Sn2Ge2SSe3 (#6), +0.75% shear, axes [001] and [100] | r²SCAN+rVV10 | mean electron mass: 0.32 electron masses
Al3PAs2 (#156), at 2 GPa | DFT (PBEsol) | change in volume: -2.439 %